Computed values

| Compound | Space group | System | Theory | Result | observed |
|---|---|---|---|---|---|
| KBaScGe2O7 | No. 9 | - | DFT-PBEsol | net magnetic moment μ 0.00 μB/atom | - |
| CdSiP2 chalcopyrite | - | - | r²SCAN+rVV10 | ρ_calc 3.99 g cm⁻³; formation energy ΔE_cp relative to the most competing phases -121 meV/atom; E_coh per atom 3.59 eV/atom | density = 4 g/cm³ (chalcopyrite) |
| Ba2Pd6Cd (0001) surface | No. 166 | alternate slab termination | DFT-r2SCAN | specific surface energy 0.88 J/m^2 | - |
| HfO2: the (−111) surface of monoclinic HfO2 with 2 F, 2 N, 1 O and 1 H added, structure 6333c2 | - | - | DFT-r2SCAN | energy referenced to the starting point -10.23 eV | - |
| Re2Pd2Ag | No. 139 | - | DFT-r2SCAN | net magnetic moment μ 0.00 μB/atom | - |
| CaP2O4F4 | No. 15 | - | DFT-r2SCAN | net magnetic moment μ 0.00 μB/atom | - |
| GaSbO4 (110) surface | No. 113 | - | DD-RSH-CAM, with the vacuum from r²SCAN+rVV10 | DD-RSH-CAM ionization potential 10.03 eV; electron affinity χ calculated with DD-RSH-CAM 6.11 eV | - |
| Ge-doped Si(001) in Br ambient (Δμ_Br = −0.115 eV) | - | - | VASP (PBE) | excess surface free energy per unit area 0.393 J/m^2; clearing potential Δμ_clear -0.938 eV; average surface stress -0.115 N/m; distance to the nearest phase transition 0.78 eV | - |